{"compound": "m-Hf₀.₅Zr₀.₅O₂ (1̄11) slab in vacuum (P21/c, 6 cation layers)", "system": "Hf and Zr in alternate planes, 2×1 cell, bare, doped with 2 Y for Hf and 1 O vacancy per 88 Å² cell, dopants in the second cation layer", "method": "LDA on r2SCAN+rVV10 geometries", "remark": "the same calculation in r2SCAN+rVV10 missed its lab check; includes a move of the O vacancy to the surface", "yttrium segregation energy with respect to the slab center (negative values favor segregation) [eV per Y]": -0.338}
{"compound": "unsupported (110) slab of rutile TiO₂ (space group P42/mnm) containing 6 cation layers", "system": "2×1 cell, bare, doped with 1 Y for Ti and 1 interstitial H per 38 Å² cell, dopants in the second cation layer", "method": "one-shot HSE06 on r2SCAN+rVV10 orbitals and geometries", "remark": "the same calculation in r2SCAN+rVV10 missed its lab check", "yttrium segregation energy with respect to the slab center (negative values favor segregation) [eV per Y]": -0.192}